Simulation summary

## Cu2ZnSiSe4 (Pc)
r²SCAN+rVV10 results
calculated energy gap: 1.25 eV
experiment: band gap = 2.22 eV (wurtz-kesterite, direct)

## calcium zirconium ruthenium oxide Ca$_{8}$Zr$_{3}$RuO$_{16}$ (C2/m, No. 12)
r2SCAN results
V/N: 13.0 Å³ per atom

## strontium tin oxide Sr$_{4}$Sn$_{4}$O$_{11}$ (P1, No. 1)
HSE06 results
calculated energy gap: 1.99 eV

## PtSbTe (Pbca, No. 61)
r²SCAN+rVV10 results
E$_{surf}$ for the lowest-energy termination of the most easily formed face: 0.37 J/m²
work function Φ for the most stable facet and termination: 4.65 eV